Formula  Space group  System  Functional  Remark  Result
monoclinic HfO2  P21/c  Os on Hf's site, charge +2, spin 1, about C1 symmetry, nucleus: O with 1 Os at 2.02 Å and 3 Hf at 2.23 to 2.35 Å, 2.02 Å from the atom with the most spin  HSE06  -  ¹⁷O Fermi contact term -4.25 MHz; anisotropic ¹⁷O hyperfine coupling constant b (A∥ = a + 2b) -4.74 MHz; ¹⁷O quadrupole coupling constant -5.73 MHz; quadrupole asymmetry parameter 0.34; Voronoi spin population of the atom 0.086 electrons; PAW-sphere s spin population of the atom 0.001 electrons
HCl-modified α-quartz SiO2(0001) (initially bare, siloxane-bridged, 0.7 HCl/nm²)  -  recoil ejection of SiCl from the surface, kick along the outward normal to the group SiCl as a whole, which has 3 Si-O bonds to the surface and whose Si lies 1.94 Å below the highest atom, 1.44 nm² cell at 0 K  r2SCAN molecular dynamics  not checked against measurements; a weaker kick already tears the group apart; the threshold for a recoil of one of its atoms alone could be quite different  threshold recoil energy 35.6 eV; recoil threshold in units of the frozen-atom removal energy 2.28